Calculations on Sb2TeS5 (Cmcm) with r2SCAN + spin-orbit coupling (remark: The undoped crystal's own electrons and holes change the coefficient by 10 μV/K or more up to 10¹⁹ per cm³ at 600 K and up to 10²⁰ at 900 K, and the second set's often at heavier doping and lower temperature too. Those values, of which some even have their sign reversed, hang on the gap, and on giving electrons and holes the same relaxation time. r2SCAN usually makes a gap too narrow. HSE06 gives these bands a gap of 0.65 eV) yield an intrinsic a-axis conductivity normalised by the relaxation time τ at 300 K of 0.0058 ×10¹⁸ per Ω m s, an intrinsic a-axis conductivity normalised by the relaxation time τ at 600 K of 0.97 ×10¹⁸ per Ω m s, an intrinsic a-axis conductivity normalised by the relaxation time τ at 900 K of 6.7 ×10¹⁸ per Ω m s, a σbb/τ at zero doping and T = 300 K of 0.00020 ×10¹⁸ per Ω m s, a σbb/τ at zero doping and T = 600 K of 0.026 ×10¹⁸ per Ω m s and a σbb/τ at zero doping and T = 900 K of 0.16 ×10¹⁸ per Ω m s.